Computed values

Q: What does r²SCAN+rVV10 give for LaInTe<sub>2</sub> (space group R-3m)?
A: The theoretical band gap E<sub>g</sub> is 0.5 eV.

Q: What does r2SCAN give for GdScZn<sub>4</sub> (space group P6/mmm)?
A: The DOS(E<sub>F</sub>) is 0.56 per eV per atom.

Q: What does r2SCAN give for ScCrSi (space group Pnma)?
A: The shortest Cr–Si distance is 2.55 Å and the shortest Sc–Si distance is 2.80 Å.

Task: estimate the r2SCAN result for Ba<sub>3</sub>Gd<sub>2</sub>MoO<sub>9</sub> (space group C2/c).
Answer: theoretical E<sub>g</sub> (direct) 2.44 eV